Calculated properties

high-Σ asymmetric grain boundary in fcc Cu (Σ75, 52.2°, planes (3 -4 0)/(2 -11 10)) with interstitial O (stability rank 69 (of 96 sites, from the most stable down) by ML interatomic potential, 1.04 solute atoms per nm² of area) was studied in DFT (PBEsol) (remark: not checked against measurements; it moved off that site as it relaxed), where its solute energy relative to that at its most favourable site in bulk Cu (negative values indicate a segregation tendency) equals -0.56 eV.